First-principles data

At the ωB97M-V//ωB97X-D3(BJ) level, the gas-phase dissociative electron attachment e⁻ + SiMe(vinyl) → SiMe⁻ + C2H3 (remark: not checked against measurements) shows a thermodynamic energy threshold E$_{thr}$ at 0 K of 3.00 eV. At the PBE0-D3(BJ)//ωB97X-D3(BJ) level, the gas-phase dissociative ionization e⁻ + GaH2(OSiMe3) → GaH2⁺ + OSiMe3 + 2 e⁻ (remark: not checked against measurements) shows a thermodynamic energy threshold E$_{thr}$ at 0 K of 11.61 eV. According to PBE0-D3(BJ)//ωB97X-D3(BJ), the gas-phase DEA pathway from TiCl$_3$(OAc) to the fragment anion OAc⁻ and its neutral counterpart TiCl$_3$ (remark: not checked against measurements) has a thermodynamic energy threshold E$_{thr}$ at 0 K of 0.83 eV. At the r2SCAN-D4//ωB97X-D3(BJ) level, the gas-phase dissociative ionization e⁻ + nPrCOOH → nPr + HOCO⁺ + 2 e⁻ (parent molecule: butyric acid) shows a thermodynamic energy threshold E$_{thr}$ at 0 K of 11.83 eV.